Task: estimate the LDA result for Pb(Sb) in BaSbAs2 (C2/m, no. 12) (1/8 substitution).
Answer: mean density of states in a window of roughly ±0.4 eV centred on EF 0.173 states/eV per atom

Q: What does HSE give for VRh2 (Fmmm, no. 69)?
A: The mean density of states in a window of roughly ±0.4 eV centred on EF is 0.835 states/eV per atom.

Task: estimate the LDA result for N(i)⁰ in Zr10In3Bi3 (P-62m, no. 189) (cell size N_atoms = 32).
Answer: mean density of states in a window of roughly ±0.4 eV centred on EF 0.723 states/eV per atom

Task: estimate the r²SCAN+SOC result for HfNi2B2 (I4/mmm, no. 139).
Answer: mean density of states in a window of roughly ±0.4 eV centred on EF 0.508 states/eV per atom

Q: What does HSE give for Sn substituting for Al (4-fold site) in Sr3Pd2Al9 (Immm) (3.7% Sn) (remark: doubtful: the cells may differ in a second way, such as a distortion that only some of them made, so their differences needn't come from the stated change)?
A: The mean density of states in a window of roughly ±0.4 eV centred on EF is 0.304 states/eV per atom.

Q: What does r²SCAN give for neutral interstitial vanadium in Ta3NbV2C3 (Cm, no. 8) (cell size N_atoms = 27)?
A: The mean density of states in a window of roughly ±0.4 eV centred on EF is 0.406 states/eV per atom.

Q: What does r²SCAN give for C(N) (site 2 of 2) in In4N2PAs (R3m, no. 160) (1/8 substitution)?
A: The mean density of states in a window of roughly ±0.4 eV centred on EF is 0.109 states/eV per atom.

Q: What does HSE give for V(Y)⁰ in Y2Pd6B (Fm-3m, no. 225) (cell size N_atoms = 36)?
A: The mean density of states in a window of roughly ±0.4 eV centred on EF is 0.357 states/eV per atom.

Q: What does GGA-PBEsol give for Al(Nb)⁰ (site 2 of 5) in Nb12Al3Sn (Pmmm, no. 47) (cell size N_atoms = 32)?
A: The mean density of states in a window of roughly ±0.4 eV centred on EF is 1.036 states/eV per atom.

Q: What does GGA-PBEsol give for Ca2RhAl3 (R-3m, no. 166)?
A: The mean density of states in a window of roughly ±0.4 eV centred on EF is 0.518 states/eV per atom.

Task: estimate the MS2 result for Ta(Hf) in Hf2Ge (I4/mcm, no. 140) (1/16 substitution).
Answer: mean density of states in a window of roughly ±0.4 eV centred on EF 0.416 states/eV per atom

Q: What does GGA-PBEsol give for a neutral O vacancy (site 1 of 4) in V3MnO8 (C2) (24-atom cell) (remark: not the ground state)?
A: The mean density of states in a window of roughly ±0.4 eV centred on EF is 0.393 states/eV per atom, the spin polarization near EF is 15.67 %, the net spin magnetic moment per cell is 11.81 Bohr magnetons and the largest local spin magnetic moment μ_spin is 3.802 Bohr magnetons.

Q: What does rVV10 give for Zr(Hf)⁰ in Hf2ZrSn2Se10 (P-1, no. 2) (cell size N_atoms = 30)?
A: The mean density of states in a window of roughly ±0.4 eV centred on EF is 0.310 states/eV per atom.

Task: estimate the HSE result for Ge(As) (next to 2 As and 8 V) in V5As3 (C2/c, no. 15) (1/12 substitution) (remark: doubtful: the average over energy may be far from the value at the Fermi level itself, and can even change the other way).
Answer: mean density of states in a window of roughly ±0.4 eV centred on EF 0.398 states/eV per atom

Q: What does LDA give for HfCu4Zn4 (I4/mmm, no. 139)?
A: The mean density of states in a window of roughly ±0.4 eV centred on EF is 0.344 states/eV per atom.

Q: What does GGA-PBEsol give for In substituting for Si in Hf5Si3 (P63/mcm) (1 in 12)?
A: The mean density of states in a window of roughly ±0.4 eV centred on EF is 0.487 states/eV per atom.

Task: estimate the HSE result for Ti(In) in AuIn2 (Fm-3m, no. 225) (x_Ti = 12.5%).
Answer: mean density of states in a window of roughly ±0.4 eV centred on EF 0.405 states/eV per atom, spin polarization near EF 22.00 %, net spin magnetic moment per cell 1.566 Bohr magnetons and largest local spin magnetic moment μ_spin 1.248 Bohr magnetons

Task: estimate the optPBE-vdW result for Mg2Y3Al (P-3m1).
Answer: mean density of states in a window of roughly ±0.4 eV centred on EF 0.880 states/eV per atom

Task: estimate the GGA-PBEsol result for In3Ga3N5As (Cm, no. 8).
Answer: mean density of states in a window of roughly ±0.4 eV centred on EF 0.087 states/eV per atom

Q: What does OFR2 give for S(Se) (site 5 of 5) in SnPt4Se10 (P-3m1, no. 164) (x_S = 2.5%) (remark: doubtful: differences from other cells or methods may come from unequal k-meshes, smearings or other settings)?
A: The mean density of states in a window of roughly ±0.4 eV centred on EF is 0.176 states/eV per atom.

Q: What does HSE give for CaPt4Si2 (P42/mnm, no. 136)?
A: The mean density of states in a window of roughly ±0.4 eV centred on EF is 0.312 states/eV per atom.

Q: What does HSE03 give for B20 PtAl (P213, no. 198)?
A: The mean density of states in a window of roughly ±0.4 eV centred on EF is 0.207 states/eV per atom.

Task: estimate the GGA-PBEsol result for a neutral O vacancy (next to 1 Co, 1 Fe and 2 Ni) in CoFeNiO4 (Imma) (28-atom cell) (remark: doubtful).
Answer: mean density of states in a window of roughly ±0.4 eV centred on EF 0.474 states/eV per atom, spin polarization near EF -38.79 %, net spin magnetic moment per cell 12 Bohr magnetons and largest local spin magnetic moment μ_spin 3.267 Bohr magnetons

Task: estimate the HISS result for F(N) (site 1 of 5) in Ta5WCN5 (Pm, no. 6) (1/10 substitution).
Answer: mean density of states in a window of roughly ±0.4 eV centred on EF 0.207 states/eV per atom

Task: estimate the LDA result for InPS (P21/m, no. 11).
Answer: mean density of states in a window of roughly ±0.4 eV centred on EF 0.138 states/eV per atom

Task: estimate the MS0 result for Rh(Al)⁰ (8-fold site) in RhAl3 (P42/mnm, no. 136) (cell size N_atoms = 32).
Answer: mean density of states in a window of roughly ±0.4 eV centred on EF 0.228 states/eV per atom

Task: estimate the MN15-L result for Ti3AuAl2 (P4/mmm, no. 123).
Answer: mean density of states in a window of roughly ±0.4 eV centred on EF 0.822 states/eV per atom

Q: What does r²SCAN give for Al(Co) in Fe2CoNi9 (P4/mmm, no. 123) (1/4 substitution)?
A: The mean density of states in a window of roughly ±0.4 eV centred on EF is 0.722 states/eV per atom, the spin polarization near EF is -60.74 %, the net spin magnetic moment per cell is 55.34 Bohr magnetons and the largest local spin magnetic moment μ_spin is 3.192 Bohr magnetons.

Q: What does HSE give for HfZr2TiN4 (C2/m, no. 12)?
A: The mean density of states in a window of roughly ±0.4 eV centred on EF is 0.315 states/eV per atom.

Q: What does r²SCAN+SOC give for Re substituting for Cu in PtCu3 (Pm-3m) (1 in 24)?
A: The mean density of states in a window of roughly ±0.4 eV centred on EF is 0.412 states/eV per atom.

Task: estimate the r²SCAN+SOC result for Sr2MgIr4Ge3 (P-4m2, no. 115).
Answer: mean density of states in a window of roughly ±0.4 eV centred on EF 0.375 states/eV per atom

Task: estimate the r²SCAN+SOC result for Pb substituting for Ga (site 2 of 2) in Sc9Ga3O2 (P-3m1) (1 in 6).
Answer: mean density of states in a window of roughly ±0.4 eV centred on EF 0.866 states/eV per atom